First-principles data

| formula | symmetry | method | result |
|---|---|---|---|
| monoclinic SrMoO₃ | C2/m, No. 12 | HSE | sizes of the largest moments within atomic spheres (Mo) 0.96 μB |
| Rb2CuCl4 | P4/mmm | HSE | sizes of the largest moments within atomic spheres (Cu) 0.62 μB |
| rhombohedral Ag₇SiF₁₂ | R3̄, No. 148 | HSE | sizes of the largest moments within atomic spheres (Ag) 0.11 μB |
| trigonal K₃AgCo₂Br₈ | P3̄m1, No. 164 | HSE | sizes of the largest moments within atomic spheres (Co) 2.58 μB |